CH3CHCH2* → CH2CHCH2* + H* on Si-terminated PtSi(011) (b < a < c) with 15.8 Si nm⁻² preadsorbed, supercell area of 1.58 nm² | harmonic transition-state theory on RPBE//rev-vdW-DF2 (remark: the surface itself rearranges; the barrier may be too high, as the path starts above the reactants' lowest state; the search may have missed a lower arrangement of the layer) | base-10 logarithm of the forward reaction rate constant in s⁻¹ at 200 °C: -4.1 | base-10 logarithm of the forward reaction rate constant in s⁻¹ at 300 °C: -1.0 | base-10 logarithm of the forward reaction rate constant in s⁻¹ at 400 °C: 1.2
EtCp–SiI3 bond scission in adsorbed cyclo[C(CH2CH3)(SiI3)CHCHCHCH] on Co/Si-terminated CoSi2(110) (both fragments adsorbed) | harmonic transition-state theory on optB88-vdW//rev-vdW-DF2 (remark: the same calculation in rev-vdW-DF2 missed its lab check on barriers) | base-10 logarithm of the forward reaction rate constant in s⁻¹ at 200 °C: 6.7 | base-10 logarithm of the forward reaction rate constant in s⁻¹ at 300 °C: 7.6 | base-10 logarithm of the forward reaction rate constant in s⁻¹ at 400 °C: 8.2 | lg(k_rev/s⁻¹) at 300 °C, site-normalised, unit coverages: -5.3 | log10 of the fraction of gas-phase collisions with the surface that lead to reaction at 300 °C: -0.2